Computed values

GW (G₀W₀@HSE06) predicts that CsSbN2 (space group Fd-3m) (at 1 GPa) has a calculated E_gap of 2.13 eV.
PBEsol gives HfNb3Co8Ru4 (space group Pm-3m) a calculated E_gap of 0.00 eV.
HSE12s predicts that Nb2CoAl4 (space group Cm) has a calculated E_gap of 0.00 eV.
DD-PBE0 gives Sr3In2O6 (space group I4/mmm) a calculated E_gap of 2.70 eV.
r2SCAN gives SnSi5N8 (space group F-43m) a calculated E_gap of 3.98 eV.
r2SCAN-L predicts that Cd2Sn3O8 (space group C2/m) has a calculated E_gap of 1.47 eV.
LC-ωPBE gives BaCaHgP2 (space group Cmc2_1) a calculated E_gap of 5.41 eV.
LDA predicts that ordered Hf1.5Ti0.5Pt3 (space group Amm2) has a calculated E_gap of 0.00 eV.
r2SCAN+rVV10 predicts that ZrSn3Se6Te2 (space group P3m1) (on the lattice of ZrPt3Se6Te2) has a calculated E_gap of 0.00 eV.
PBEsol gives CdGaSiN3 (space group Cc) (on the lattice of ZnGaSiN3) a calculated E_gap of 2.28 eV.
HSE06 gives LaNiNb2O7Cl (space group P4/mmm) a calculated E_gap of 2.94 eV.
r2SCAN predicts that BaLi4As2 (space group R-3m) has a calculated E_gap of 1.00 eV.
AM05 gives scheelite-type BaWO4 (space group I41/a) (+2% biaxial strain in the (100) plane) a calculated E_gap of 4.75 eV.
HSEsol predicts that NaCaIrH6 (space group I-4m2) has a calculated E_gap of 4.66 eV.
GW (G₀W₀@HSE06) predicts that CdPb4S5 (space group I4/mmm) (+2% uniaxial strain along [100], other dimensions held) has a calculated E_gap of 1.36 eV.
LDA predicts that ordered Sc2Sn0.5Ge0.5Se (space group P2/m) has a calculated E_gap of 0.00 eV.
DD-r2SCANH predicts that C8H2Cl4O4 (space group C2/m) (at 6 GPa) has a calculated E_gap of 5.35 eV.
TPSSh predicts that Ba5TaSb3O15 (space group P3m1) (on the lattice of Sr5TaSb3O15) has a calculated E_gap of 2.47 eV.
r2SCAN+D3(BJ) gives BeCu3S4 (space group P-43m) a calculated E_gap of 0.00 eV.
r2SCAN predicts that ordered In1.25Al0.75NAs (space group R3m) (on the lattice of Ga5Al3N4As4) has a calculated E_gap of 0.00 eV.
sX-LDA predicts that Ge6SSe4Te (space group P3m1) has a calculated E_gap of 0.36 eV.
HSE06 gives Mg2NiCu3 (space group R-3m) a calculated E_gap of 0.00 eV.
evGW0@r2SCAN predicts that ScInB2O6 (space group R-3) has a calculated E_gap of 6.70 eV.
MS1 predicts that ordered TaCoSi0.5Ge0.5 (space group Pm) has a calculated E_gap of 0.00 eV.
HSE03 predicts that TaCoIrNi (space group Pmmm) has a calculated E_gap of 0.00 eV.
rVV10 predicts that ZrFeC2 (space group P4/nmm) has a calculated E_gap of 0.00 eV.
PBEsol gives HfV2C2 (space group C2/m) (C2/m order) a calculated E_gap of 0.00 eV.
PBEsol gives Rb2MgGeS4 (space group I-42m) a calculated E_gap of 2.84 eV.
HSE06 predicts that LiPbCoH6 (space group P3m1) has a calculated E_gap of 2.86 eV.
HSE06@PBE gives NaMgSb (space group P4/nmm) (+2% uniaxial strain along [110]) a calculated E_gap of 1.59 eV.
SCAN predicts that Pb5Te2I6 (space group C2/m) has a calculated E_gap of 1.04 eV.
MS-B86bl predicts that MgAu5Ag2 (space group I4/mmm) (+1.5% biaxial strain in the (100) plane, other dimensions held) has a calculated E_gap of 0.00 eV.